When Fe4Al3 [I4/mmm] is calculated with MEAM (force field), the elastic constant C11 is 132.3 GPa, the elastic constant C12 is 155.1 GPa, the elastic constant C13 is 99.71 GPa, the elastic constant C33 is 172.1 GPa and the elastic constant C44 is 66.79 GPa.

We ran PET-OMat-S (machine-learned potential) on tetragonal Ag2MnPbS4 [No. 121] and found that its elastic constant C11 is 62.78 GPa, its elastic constant C12 is 55.18 GPa, its elastic constant C13 is 45.21 GPa, its elastic constant C33 is 41.88 GPa and its elastic constant C44 is 8.29 GPa.

When rhombohedral sodium lanthanum oxide [No. 160] is calculated with PET-MAD-S 1.6 (machine-learned potential) (remark: doubtful: the cell is unstable against strain in DFT), the elastic constant C11 is 96.80 GPa, the elastic constant C12 is 91.66 GPa, the elastic constant C13 is 2.28 GPa, the elastic constant C33 is 86.65 GPa and the elastic constant C44 is -365.1 GPa.

We ran PET-OMAD-S (machine-learned potential) on hexagonal Cd2Al [No. 189] and found that its elastic constant C11 is 52.96 GPa, its elastic constant C12 is 62.81 GPa, its elastic constant C13 is 57.79 GPa, its elastic constant C33 is 79.96 GPa and its elastic constant C44 is -0.80 GPa.

When rhombohedral magnesium scandium selenide [No. 166] is calculated with PET-OMat-S+D3(BJ) (machine-learned potential), the elastic constant C11 is 53.86 GPa, the elastic constant C12 is 26.08 GPa, the elastic constant C13 is 24.08 GPa, the elastic constant C33 is 41.79 GPa and the elastic constant C44 is -29.68 GPa.

We ran rVV10 on Cu2TeF6 [R-3] and found that its elastic constant C11 is 75.34 GPa, its elastic constant C12 is 74.65 GPa, its elastic constant C13 is 17.33 GPa, its elastic constant C33 is 22.19 GPa and its elastic constant C44 is 19.53 GPa.

When trigonal InGeGaTe3 [No. 156] is calculated with SevenNet-0 (machine-learned potential), the elastic constant C11 is 55.14 GPa, the elastic constant C12 is 22.28 GPa, the elastic constant C13 is 17.52 GPa, the elastic constant C33 is 26.39 GPa and the elastic constant C44 is -1.12 GPa.

When Ti4MoIr3 [P4/mmm] is calculated with SevenNet-l3i5 (machine-learned potential) (remark: doubtful: the cell is unstable against strain in DFT), the elastic constant C11 is 228.8 GPa, the elastic constant C12 is 231.5 GPa, the elastic constant C13 is 212.0 GPa, the elastic constant C33 is 260.6 GPa and the elastic constant C44 is 74.80 GPa.

When tetragonal Mo2AlRh [No. 139] is calculated with MACE-MPA-0 (machine-learned potential) (remark: doubtful: the cell is unstable against strain in DFT), the elastic constant C11 is 209.3 GPa, the elastic constant C12 is 281.5 GPa, the elastic constant C13 is 178.5 GPa, the elastic constant C33 is 293.2 GPa and the elastic constant C44 is 108.8 GPa.

We ran MACE-MPA-0 (machine-learned potential) on Na2SnTeO6 [R-3] and found that its elastic constant C11 is 246.9 GPa, its elastic constant C12 is 86.78 GPa, its elastic constant C13 is 72.25 GPa, its elastic constant C33 is 213.4 GPa and its elastic constant C44 is -27.45 GPa.

When tetragonal MoNiGe2 [No. 99] is calculated with PET-OMat-S (machine-learned potential), the elastic constant C11 is 142.5 GPa, the elastic constant C12 is 53.80 GPa, the elastic constant C13 is 60.30 GPa, the elastic constant C33 is 32.69 GPa and the elastic constant C44 is 1.35 GPa.

When tetragonal NiMgS2 [No. 115] is calculated with r2SCAN+rVV10 (remark: doubtful: the cell is unstable against strain in DFT), the elastic constant C11 is 57.00 GPa, the elastic constant C12 is 107.1 GPa, the elastic constant C13 is 12.88 GPa, the elastic constant C33 is 27.23 GPa and the elastic constant C44 is 6.78 GPa.

When KAgO [P4/nmm] is calculated with GGA-PBEsol (remark: doubtful: the cell is unstable against strain in DFT), the elastic constant C11 is -65.02 GPa, the elastic constant C12 is 204.5 GPa, the elastic constant C13 is 36.58 GPa, the elastic constant C33 is 75.37 GPa and the elastic constant C44 is 16.47 GPa.

When tetragonal RuPt2RhAl2 [No. 115] is calculated with PET-MAD-S 1.6 (machine-learned potential) (remark: doubtful: the cell is unstable against strain in DFT), the elastic constant C11 is 183.8 GPa, the elastic constant C12 is 162.8 GPa, the elastic constant C13 is 157.9 GPa, the elastic constant C33 is 224.0 GPa and the elastic constant C44 is -0.92 GPa.

We ran HSE06 on trigonal SrZnCu2As2 [No. 164] (remark: doubtful: the cell is unstable against strain in DFT) and found that its elastic constant C11 is 148.5 GPa, its elastic constant C12 is 64.18 GPa, its elastic constant C13 is 31.75 GPa, its elastic constant C33 is 119.6 GPa and its elastic constant C44 is -64.81 GPa.

We ran SevenNet-0+D3(BJ) (machine-learned potential) on cubic LiZrRuBi [No. 216] and found that its elastic constant C11 is 128.0 GPa, its elastic constant C12 is 134.0 GPa and its elastic constant C44 is 34.91 GPa.